First-principles data

1. HfTi3 (P4/mmm), V substituting for Hf, 1 in 8: DFT-PBE density of states within about 0.4 eV of the Fermi level 1.643 states/eV per atom
2. orthorhombic nickel monosilicide (Pnma): DFT-r2SCAN density of states within about 0.4 eV of the Fermi level 0.275 states/eV per atom
3. Ca2Sn (P63/mmc): DFT-PBE density of states within about 0.4 eV of the Fermi level 0.171 states/eV per atom
4. HfTi2N3 (P-3m1), V substituting for Ti, 1 in 8: DFT-PBEsol density of states within about 0.4 eV of the Fermi level 0.379 states/eV per atom, spin polarisation near the Fermi level 0.96 %, net spin moment of the cell 0.269 μB, largest spin moment on one atom 0.283 μB
5. Fe₄O₃F₅ (Amm2), neutral vacancy on the O sublattice (site 3 of 3), periodic cell with 24 atoms: DFT (LDA) density of states within about 0.4 eV of the Fermi level 0.613 states/eV per atom, net spin moment of the cell 0.044 μB, largest spin moment on one atom 3.574 μB
6. Ru-Ti compound RuTi (R-3m): WC density of states within about 0.4 eV of the Fermi level 0.282 states/eV per atom
7. AuCuSn2 (P-6m2), Bi substituting for Sn (next to 6 Au), 1 in 16: DFT-r2SCAN density of states within about 0.4 eV of the Fermi level 0.319 states/eV per atom
8. ordered Ta₀.₅Nb₀.₅P (P-6m2): WC density of states within about 0.4 eV of the Fermi level 0.233 states/eV per atom